First-principles data

manganese niobium oxide (MnNbO3) [P-1] / r2SCAN+U / distance to the convex hull 43 meV atom⁻¹ / ρ 5.53 g/cm^3
Ge3Te2Se [P-3m1] / r2SCAN+rVV10 / distance to the convex hull 64 meV atom⁻¹ / cohesive energy Ec 3.38 eV per atom / ρ 6.21 g/cm^3 / energy of formation including the spin-orbit interaction -0.056 eV per atom
RbCr(SO4)2 [P-3] / r2SCAN+U / distance to the convex hull 0.0 meV atom⁻¹ / ρ 3.27 g/cm^3
holmium gallium sulfide (Ho3GaS6) [Cmc21] / r²SCAN (remark: 4f levels left out) / distance to the convex hull 0.0 meV atom⁻¹ / ρ 5.59 g/cm^3
Ca(VO)2(PO4)2 [Fdd2] / r2SCAN+U / distance to the convex hull 0.0 meV atom⁻¹ / ρ 3.63 g/cm^3
Ni2GaSbO6 [R3] / r2SCAN+U / distance to the convex hull 34 meV atom⁻¹ / ρ 6.52 g/cm^3 / energy of formation including the spin-orbit interaction -1.620 eV per atom
mullite-type Bi2Fe4O9 / r2SCAN+U / distance to the convex hull 0.0 meV atom⁻¹ / ρ 6.35 g/cm^3 / energy of formation including the spin-orbit interaction -1.536 eV per atom [measured: density 6530 kg/m³]
Sr3Sc2MoO9 [C2/m] / r²SCAN / distance to the convex hull 0.0 meV atom⁻¹ / cohesive energy Ec 6.21 eV per atom / ρ 5.04 g/cm^3